Calculated properties

When ZnSi3As2 (I-4m2) is calculated with r²SCAN+D4, the magnetic moment per atom is 0.00 μB per atom.
We ran r2SCAN on KNbO2(OH)2 (Ama2) and found that its magnetic moment per atom is 0.00 μB per atom.